Computed values

LaRuY (#189) was studied in r²SCAN, where its optical dielectric constant (real part, 633 nm) equals -2.5 and its imaginary part of the dielectric function at 633 nm equals 28. Within r2SCAN with spin–orbit coupling, Ba2BiCa2SSb (#107) is found to have a valence-band spin splitting of 0.00 meV and a CB spin splitting of 0.00 meV. ErKTe2 (#166) was studied in r2SCAN+rVV10 shifted to the HSE06 gap (remark: 4f levels left out), where its calculated blueshift of the absorption onset from the bandgap equals 1.13 eV, its direct absorption onset at α = 10 μm⁻¹ equals 3.11 eV, its direct optical absorption coefficient α at λ = 589 nm equals 0.00 per μm and its ideal PCE at 0.5 μm absorber thickness (direct transitions only) equals 2.1 %. AuGa2SnSr (#44) was studied in r²SCAN, where its reflectivity for light of wavelength 450 nm equals 56 %, its reflectivity for light of wavelength 550 nm equals 54 %, its reflectivity for light of wavelength 633 nm equals 58 % and its reflectivity for light of wavelength 650 nm equals 59 %. Within r²SCAN, SrNiCuSi (P-3m1) is found to have a free-carrier plasma frequency of 4.80 eV, an RMS Fermi velocity of 6.65 ×10⁵ m/s, an electrical resistivity times electron MFP of 15.8 ×10⁻¹⁶ Ω m², a minimum plasma frequency of 1.35 eV, an ωp,max of 5.81 eV and a resistivity × MFP along the best axis of 11.1 ×10⁻¹⁶ Ω m². F6Hg2Si (#2) was studied in HSE, where its calculated min. direct gap equals 4.10 eV, its calculated E_gap with SO coupling equals 4.09 eV and its calculated Eg^dir (with SOC) equals 4.09 eV. CsBiO2 (C2/c) was studied in r²SCAN, where its splitting of the top two valence bands equals 0.56 eV. Within r2SCAN+rVV10, Br3InK (#147) is found to have a 3p-projected electron count per K site in the occupied bands of 6.0, an occupied K 3p band center relative to the valence band maximum of -12.34 eV, a 5s-projected electron count per In site in the occupied bands of 1.1, an occupied In 5s band center relative to the valence band maximum of -4.56 eV, a 5p-projected electron count per In site in the occupied bands of 1.5 and a 4p-projected electron count per Br site in the occupied bands of 5.5. LaY5Ag4 (P4/mmm) was studied in r²SCAN (remark: metallic, and in good metals electrons carry most of the heat), where its Pugh ratio (K/G) equals 2.04, its longitudinal speed of sound equals 3.75 km s⁻¹, its transverse wave speed cT equals 2.04 km s⁻¹, its average sound velocity equals 2.28 km s⁻¹, its characteristic Debye temperature Θ equals 228 K and its κ_min equals 0.49 W m⁻¹ K⁻¹. Br5Cs3I2Sn2 (#139) was studied in r2SCAN+rVV10, where its mean atomic volume equals 42.0 A^3/atom. Within r²SCAN, Ca4In3Sn (#123) is found to have a (ρλ)_max (worst transport axis) of 16.6 ×10⁻¹⁶ Ω m². CeCsGeTe3 (#63) was studied in r2SCAN+rVV10, where its enthalpy of formation equals -1.04 eV atom⁻¹.